DFT results

TiC in Fm-3m, randomly placed C vacancies, 12.0 per 100 lattice sites, or 24% of the C sites; DFT (PBEsol); typical C–C NN distance: 3.01 Å; typical separation of C from its nearest Ti neighbour: 2.06 Å; typical Ti–Ti NN distance: 2.93 Å
trigonal ditantalum nitride in P-3m1, randomly placed C atoms on N sites, 3.0 defects per 100 lattice sites, i.e. 9% of the N sublattice; DFT (PBEsol); typical C–C NN distance: 4.72 Å; typical separation of C from its nearest N neighbour: 3.08 Å; typical separation of C from its nearest Ta neighbour: 2.16 Å; typical N–N NN distance: 3.08 Å; typical separation of N from its nearest Ta neighbour: 2.16 Å; typical Ta–Ta NN distance: 2.96 Å